First-principles data

- anatase TiO2 with 2 Al for Ti and 1 O vacancy in 8 formula units, lowest arrangement found, (101) film at +2% biaxial strain, space group P-1: r2SCAN+rVV10 (remark: not checked against measurements; for one orientation of the dopants) strain energy relative to the stress-free cell 19.8 meV per formula unit, mean in-plane stress (positive if tensile) 4.9 GPa